DFT results

## NH2-terminated α-cristobalite SiO2(101) at 4.9 NH2 nm⁻², etch step (*O)2SiF2 + HF(g) + HF(g) → (*O)SiF3 + *OH + HF(g) (HF breaking the Si-O back bond, with a second HF as the proton's relay; once the site has reacted with 1 HF), 1.63 nm² surface cell
r2SCAN+rVV10 results
remark: the surface is metastable, as it has a lower form
zero-point correction to the activation barrier (from the adsorbed state): -0.04 eV
zero-point correction to the transition-state energy (relative to the separated reactants): 0.09 eV
zero-point correction to the co-adsorption energy of both molecules before reaction: 0.13 eV
zero-point correction to the reaction energy (from the separated reactants to the separated products): 0.11 eV